Mg$_{2}$Cu$_{6}$Na$_{4}$As$_{4}$S$_{13}$ (I$\bar{4}$2m)
functional: DFT-HSE06
computed energy gap: 2.40 eV

Ga$_{2}$InSb$_{3}$ (Cc)
functional: r²SCAN+rVV10
shear modulus of elasticity: 30 GPa
tensile modulus: 75 GPa

Co$_{6}$B$_{2}$As (Immm), H$_\text{i}$
functional: DFT-r2SCAN
E$_{bind}$ (single H interstitial): -0.15 eV
relaxation volume of one H interstitial: 1.9 Å3
change in total magnetic moment of the cell on adding one H atom: -0.15 μ_B
net moment loss −ΔM on addition of one H atom: 0.15 μ_B

AuKO (I4/mmm)
functional: DFT-r2SCAN
formation enthalpy: -0.96 eV/atom

Os$_{2}$TaTi (Fm$\bar{3}$m)
functional: DFT-r2SCAN
net magnetization: 0.00 Bohr magnetons per atom

MnHgTe$_{3}$O$_{12}$ (P2)
functional: DFT-r2SCAN
compression modulus: 77 GPa

tetragonal scheelite BiVO4 (I41/a)
functional: DFT-r2SCAN
shear modulus of elasticity: 46 GPa
tensile modulus: 125 GPa

Ag3Sc2V3O12 (Ia-3d), (211) surface
functional: DFT-r2SCAN
remark: may be polar
surface energy σ: 1.17 J/m²

ScNbN2 (P63/mmc)
functional: HSEsol
computed direct gap E$_{g}$^dir: 0.35 eV
computed band gap in the presence of spin-orbit coupling: 0.30 eV
density: 6.59 g/cc
energy relative to competing phases: -129 meV/atom

GaMg$_{11}$Se$_{8}$S$_{4}$ (P1), (010) surface plane
functional: DFT-r2SCAN
remark: may be polar
surface energy σ: 0.55 J/m²

Y2Ni2Sn (Immm)
functional: DFT-r2SCAN
formation enthalpy: -0.58 eV/atom

RuNiTc$_{2}$ (Cmcm), (041) surface plane, ISPIN = 1
functional: DFT-r2SCAN
surface energy σ: 3.05 J/m²